At the r2SCAN on r2SCAN+rVV10 geometries level, a surface Mo atom (bonded to O and 10 Mo, and to F of the adsorbate; 1.1 Å below the adsorbate-free surface's top heavy atom; one of 2 alike) beside adsorbed atomic F on p(2×1)-O/Mo(110) (0.5 ML, threefold hollow) (coverage = 0.89/nm2) shows a Mo Bader charge (ground state) of 0.52 e, a Bader charge of Mo with the core hole (hole charge included) of 0.09 e and a range of initial-state Mo 3d5/2 core-level shifts among like atoms (max − min) of 0.12 eV.